First-principles data

formula  space group  case  functional  remark  result
Au₃PS₄  P4̄3m, cubic  -  DFT-PBEsol  -  density of states within about 0.2 eV of the Fermi level 0.159 states/eV per atom; shear modulus (Hill average) 8.18 GPa; Young's modulus (Hill average) 23.74 GPa; elastic constant C11 90.51 GPa; elastic constant C12 78.09 GPa; elastic constant C44 9.83 GPa
Hf₂BSe MAX phase  -  using the Hf₂CSe cell parameters  DFT-PBEsol  -  density of states within about 0.2 eV of the Fermi level 0.426 states/eV per atom
Hf4ZrN4  I4/m  -  DFT-PBEsol  -  density of states within about 0.2 eV of the Fermi level 0.428 states/eV per atom; shear modulus (Hill average) 129.7 GPa; Young's modulus (Hill average) 329.5 GPa; elastic constant C11 430.2 GPa; elastic constant C12 125.8 GPa; elastic constant C13 152.7 GPa
CoAlSi  P2₁/m, monoclinic  at a pressure of 6 GPa  DFT-PBEsol  -  density of states within about 0.2 eV of the Fermi level 0.475 states/eV per atom
LaYGa2Zn2  P-3m1  -  hybrid DFT (HSE06)  -  density of states within about 0.2 eV of the Fermi level 0.401 states/eV per atom
AlGa₂Ge  P4/mmm, tetragonal  -  PBEsol+D3(BJ)  -  density of states within about 0.2 eV of the Fermi level 0.369 states/eV per atom
Cs₂KPdCl₅F  Cm, monoclinic  using the Rb₂KPdCl₅F cell parameters  r²SCAN+SOC  doubtful: the average over energy may be far from the value at the Fermi level itself, and can even change the other way  density of states within about 0.2 eV of the Fermi level 0.517 states/eV per atom
MgHfCuZn  F4̄3m, cubic  -  DFT (LDA)  -  density of states within about 0.2 eV of the Fermi level 0.409 states/eV per atom; mean Fermi velocity 6.178 10⁵ m/s
SrPd  R-3m  on the lattice of SrCu  r²SCAN+SOC  -  density of states within about 0.2 eV of the Fermi level 0.621 states/eV per atom; mean Fermi velocity 2.986 10⁵ m/s
PbGeTe₄  I422, tetragonal  (001) biaxial strain, ε = +0.5%  hybrid DFT (HSE06)  -  density of states within about 0.2 eV of the Fermi level 0.085 states/eV per atom; energy relative to the unstrained cell 0.433 meV/atom; mean in-plane stress, positive in tension 0.459 GPa
Ta₂SiP  P4mm, tetragonal  -  AM05  -  density of states within about 0.2 eV of the Fermi level 0.479 states/eV per atom; mean Fermi velocity 4.364 10⁵ m/s
ZrAgAl  P-6m2  -0.75% uniaxial strain along [0001]  BLYP  -  density of states within about 0.2 eV of the Fermi level 0.743 states/eV per atom; mean Fermi velocity 3.328 10⁵ m/s; energy relative to the unstrained cell 0.205 meV/atom; uniaxial stress, positive in tension -0.538 GPa
MnRuNiAl  F4̄3m, cubic  -  hybrid DFT (HSE06)  -  density of states within about 0.2 eV of the Fermi level 0.350 states/eV per atom; spin polarisation near the Fermi level 26.37 %; shear modulus (Hill average) 96.00 GPa; Young's modulus (Hill average) 241.0 GPa; elastic constant C11 258.3 GPa; elastic constant C12 116.7 GPa
Ti2TaAl3  Cmmm  -  r²SCAN+SOC  -  density of states within about 0.2 eV of the Fermi level 0.599 states/eV per atom
Pt₇Ni₂  P3̄1m, trigonal  -  vdW-DF-cx  -  density of states within about 0.2 eV of the Fermi level 1.639 states/eV per atom; spin polarisation near the Fermi level -40.66 %; largest spin moment on one atom 0.866 μB
Mo4Ru  I4/m  -  DFT (r2SCAN)  -  density of states within about 0.2 eV of the Fermi level 0.909 states/eV per atom; Drude plasma energy (mean over directions) 6.223 eV; Drude plasma energy (in the basal plane) 5.887 eV; Drude plasma energy (along c) 6.847 eV; resistivity times mean free path, ρλ (mean over directions) 6.715 10⁻¹⁶ Ω m²; resistivity times mean free path, ρλ (in the basal plane) 7.532 10⁻¹⁶ Ω m²
Zr₃In₃Al₂  P6̄2m, hexagonal  using the Ti₃In₃Al₂ cell parameters  vdW-DF3-opt2  -  density of states within about 0.2 eV of the Fermi level 0.616 states/eV per atom
MgCo₂P₂  I4/mmm, tetragonal  -  DFT-PBEsol  -  density of states within about 0.2 eV of the Fermi level 0.504 states/eV per atom; shear modulus (Hill average) 75.86 GPa; Young's modulus (Hill average) 197.7 GPa; elastic constant C11 273.1 GPa; elastic constant C12 99.88 GPa; elastic constant C13 112.0 GPa
Ti2Nb4N3  Cm  -  DFT (LDA)  -  density of states within about 0.2 eV of the Fermi level 0.380 states/eV per atom
SrPd₂Ga₃  P6/mmm, hexagonal  -  DFT-PBEsol  -  density of states within about 0.2 eV of the Fermi level 0.559 states/eV per atom; shear modulus (Hill average) 41.58 GPa; Young's modulus (Hill average) 109.0 GPa; elastic constant C11 136.3 GPa; elastic constant C12 54.52 GPa; elastic constant C13 78.54 GPa
Mg₂NiAu₄  I4/mmm, tetragonal  -  HSEsol  -  density of states within about 0.2 eV of the Fermi level 0.227 states/eV per atom
SrAgSi₃  I4mm, tetragonal  -  optB88-vdW  -  density of states within about 0.2 eV of the Fermi level 0.230 states/eV per atom
CuHf₂As₃  P4̄m2, tetragonal  -  r²SCAN+SOC  -  density of states within about 0.2 eV of the Fermi level 0.341 states/eV per atom
Ir₂Si  Fm3̄m, cubic  -  DFT (LDA)  -  density of states within about 0.2 eV of the Fermi level 0.800 states/eV per atom; mean Fermi velocity 6.749 10⁵ m/s; shear modulus (Hill average) 77.20 GPa; Young's modulus (Hill average) 212.6 GPa; elastic constant C11 492.6 GPa; elastic constant C12 186.3 GPa
Sn₂Si₇C  R3m, rhombohedral  (0001) biaxial strain, ε = +0.75%  DFT (LDA)  -  density of states within about 0.2 eV of the Fermi level 0.110 states/eV per atom; energy relative to the unstrained cell 1.268 meV/atom; mean in-plane stress, positive in tension 1.414 GPa
Au₃AgZn₄  R3̄m, rhombohedral  +3.38% shear deformation between [0001] and [112̄0]  BLYP  -  density of states within about 0.2 eV of the Fermi level 0.239 states/eV per atom
HfZn₃Ga₃  R3̄m, rhombohedral  -  HSEsol  -  density of states within about 0.2 eV of the Fermi level 0.216 states/eV per atom
TaZrCN  R3m, rhombohedral  -  r²SCAN+SOC  -  density of states within about 0.2 eV of the Fermi level 0.291 states/eV per atom; mean Fermi velocity 7.531 10⁵ m/s
Fe₇Co  Im3̄m, cubic  -  DFT-PBEsol  -  density of states within about 0.2 eV of the Fermi level 0.861 states/eV per atom; spin polarisation near the Fermi level 31.43 %; largest spin moment on one atom 2.405 μB
TaPd₂  Immm, orthorhombic  (001) biaxial strain, ε = +3.6%  DFT (r2SCAN)  doubtful: the average over energy may be far from the value at the Fermi level itself, and can even change the other way  density of states within about 0.2 eV of the Fermi level 0.599 states/eV per atom
WRu₃N₄  P3m1, trigonal  -  DFT (r2SCAN)  -  density of states within about 0.2 eV of the Fermi level 0.514 states/eV per atom
MgZrAuZn  F4̄3m, cubic  -  DFT-PBEsol  -  density of states within about 0.2 eV of the Fermi level 0.414 states/eV per atom; mean Fermi velocity 5.623 10⁵ m/s; shear modulus (Hill average) 43.69 GPa; Young's modulus (Hill average) 116.0 GPa; elastic constant C11 142.9 GPa; elastic constant C12 96.81 GPa